Calculated properties

Compound, System, Functional, Remark, Result
clean W(110), "C atom (in C8H21N2Si; bonded to 2 H, N and C; C-N 1.49 Å, C-C 1.51 Å) of reacted SiH2(NEt2)2 (split into C8H21N2Si (on W) and H (on W)), 0.67 nm⁻² coverage", r²SCAN ΔSCF on r²SCAN+rVV10 geometries, "its lab check passed, but had no case like this; other products may be lower", "core-level C 1s binding energy (from the Fermi level, calibrated to one measured line) 285.91 eV"
"ZrO2(-111) (monoclinic, hydroxylated, bridging OH at 4.5 nm⁻²)", "C atom (bonded to 2 H, C and Zn) of intact adsorbed ZnEt2, 0.75 nm⁻² coverage", PBEsol ΔSCF on r²SCAN+rVV10 geometries, "its lab check passed, but had no case like this; a bond of the surface opens", "core-level C 1s binding energy (from the vacuum level of the adsorbate-free surface, calibrated to one measured line) 288.11 eV"
am-HfO2 with a surface F concentration of 6.7 at./nm², "C atom (bonded to 2 O and C) of intact adsorbed acetic acid, 0.84 nm⁻² coverage", PBEsol ΔSCF on r²SCAN+rVV10 geometries, "its lab check passed, but had no case like this; one small patch, and a learned potential made the glass; the surface is metastable, as it has a lower form; at best metastable, as a reacted form is lower; a bond of the surface opens; less sure, as electrons probably drifted into a level that the hole pulls down", "core-level C 1s binding energy (from the vacuum level of the adsorbate-free surface, calibrated to one measured line) 295.05 eV"
clean rutile TiO2(110) surface, "C atom (in C6H14N; bonded to H, N and 2 C; one of 2 alike) of the adsorbed product of the step SiH3(NiPr2) → SiH3* + NiPr2*, 0.87 nm⁻² coverage", PBEsol ΔSCF on r²SCAN+rVV10 geometries, "its lab check passed, but had no case like this; the product may have lower forms", "core-level C 1s binding energy (from the vacuum level of the adsorbate-free surface, calibrated to one measured line) 291.22 eV"
adsorbate-free (100) surface of Si0.5Ge0.5 with p(2×2)-ordered tilted dimers, "C atom (bonded to H and 2 C, and to Si of the surface) of intact adsorbed Ru(EtCp)2, 0.82 nm⁻² coverage", PBEsol ΔSCF on r²SCAN+rVV10 geometries, "its lab check passed, but had no case like this; one random arrangement of the alloy; partly dissociated, with a bond stretched by over 18%", "core-level C 1s binding energy (from the vacuum level of the adsorbate-free surface, calibrated to one measured line) 289.36 eV"
bare Cu(111), "C atom (in C5H4; bonded to 2 C, and to 2 Cu of the surface) of the adsorbed product of the step C5H5* → C5H4* + H* (earlier: Cp is adsorbed alone), coverage 1.14 per nm²", r²SCAN ΔSCF on r²SCAN+rVV10 geometries, "its lab check passed, but had no case like this; the product may have lower forms", "core-level C 1s binding energy (from the Fermi level, calibrated to one measured line) 283.08 eV"
(10-10) surface of AlN with one NH2 group bound to each outermost aluminum atom and one hydrogen atom to each outermost nitrogen atom, "C atom (bonded to 3 H and In; one of 3 alike) of intact adsorbed InMe3, 1.08 nm⁻² coverage", HSE06 ΔSCF on r²SCAN+rVV10 geometries, "its lab check passed, but had no case like this", "core-level C 1s binding energy (from the vacuum level of the adsorbate-free surface, calibrated to one measured line) 287.51 eV"
clean MgO(100) surface, "C atom (bonded to H, O and 2 C; one of 4 alike) of intact adsorbed Ti(OiPr)4, 0.57 nm⁻² coverage", HSE06 ΔSCF on r²SCAN+rVV10 geometries, "its lab check passed, but had no case like this", "core-level C 1s binding energy (from the vacuum level of the adsorbate-free surface, calibrated to one measured line) 290.83 eV"
"OH- and H-passivated Si(100)-2×1 (one of each per dimer, OH lining one side of the row and H the other)", "C atom (in C4H12NSi; bonded to 3 H and C; one of 2 alike) of the adsorbed product of the step O-H* + SiH2(NEt2)2 → O-SiH2(NEt2)* + HNEt2, 0.85 nm⁻² coverage", PBEsol ΔSCF on r²SCAN+rVV10 geometries, "its lab check passed, but had no case like this; the surface is metastable, as it has a lower form; the product may have lower forms", "core-level C 1s binding energy (from the vacuum level of the adsorbate-free surface, calibrated to one measured line) 289.70 eV"
bare a-Al2O3 surface, "C atom (bonded to 3 H and O) of intact adsorbed MeOH, 0.90 nm⁻² coverage", HSE06 ΔSCF on r²SCAN+rVV10 geometries, "one small patch, and a learned potential made the glass; at best metastable, as a reacted form is lower", "core-level C 1s binding energy (from the vacuum level of the adsorbate-free surface, calibrated to one measured line) 293.68 eV"
clean Ru(0001), "C atom (bonded to 2 H, N and C) of intact adsorbed (3-aminopropyl)triethoxysilane, 0.63 nm⁻² coverage", PBEsol ΔSCF on r²SCAN+rVV10 geometries, "its lab check passed, but had no case like this", "core-level C 1s binding energy (from the Fermi level, calibrated to one measured line) 286.16 eV"
clean Rh(111), "C atom (in C4CrO4; bonded to O and Cr) of reacted Cr(CO)6 (split into C4CrO4 (on Rh) and 2 × CO (on Rh)), 1.01 nm⁻² coverage", r²SCAN ΔSCF on r²SCAN+rVV10 geometries, "its lab check passed, but had no case like this; other products may be lower", "core-level C 1s binding energy (from the Fermi level, calibrated to one measured line) 285.31 eV"